Computed values

Compound & Symmetry & Case & Functional & Remark & Result \\
\hline
ordered Ga$_{0.2}$In$_{0.8}$As & Cm, monoclinic & - & MACE-MPA-0 (machine-learned potential) & - & highest zone-centre vibration of the computed cell 230.1 cm⁻¹ \\
W$_{2}$S$_{3}$O$_{3}$ & C2/m, monoclinic & - & HSE06 & doubtful: it relaxed to a cell whose proportions differ from the given one's by over 8% & highest zone-centre vibration of the computed cell 848.4 cm⁻¹; energy of mixing from WO3 and WS3 in the P4/nmm structure 33.01 meV/atom \\
ordered Ti$_{0.5}$Zr$_{1.5}$Cu & P4mm, tetragonal & - & PET-MAD-S 1.6 (machine-learned potential) & - & highest zone-centre vibration of the computed cell 241.2 cm⁻¹ \\
ordered K$_{0.5}$Na$_{0.5}$CN & Pmc2$_{1}$, orthorhombic & - & MACE-MPA-0 (machine-learned potential) & doubtful: it relaxed to a cell whose proportions differ from the given one's by over 8% & highest zone-centre vibration of the computed cell 2155 cm⁻¹ \\
inverse perovskite La$_{3}$SnN & - & - & SevenNet-l3i5 (machine-learned potential) & - & highest zone-centre vibration of the computed cell 286.5 cm⁻¹ \\
Cd3SeTe2 & I-4m2 & - & SG4 & - & highest zone-centre vibration of the computed cell 170.6 cm⁻¹ \\
SrMgCdAs$_{2}$O$_{8}$ & R3, rhombohedral & - & r2SCAN+D3(BJ) & - & highest zone-centre vibration of the computed cell 922.7 cm⁻¹ \\
ordered Sn$_{0.25}$Ge$_{0.75}$O & I4mm, tetragonal & - & r2SCAN+rVV10 & - & highest zone-centre vibration of the computed cell 573.6 cm⁻¹ \\
eta-Mn$_{3}$N$_{2}$ & - & uniaxially strained by -2.4% along [001] & PET-OMat-S (machine-learned potential) & - & highest zone-centre vibration of the computed cell 588.6 cm⁻¹ \\
K$_{3}$BAs$_{2}$ & C2/c, monoclinic & - & r2SCAN & - & highest zone-centre vibration of the computed cell 995.2 cm⁻¹ \\
SnGe2SeS2 & Cm & - & MACE-MPA-0 (machine-learned potential) & - & highest zone-centre vibration of the computed cell 246.4 cm⁻¹ \\
cubic ScF$_{3}$ & - & - & r2SCAN & - & highest zone-centre vibration of the computed cell 643.9 cm⁻¹ \\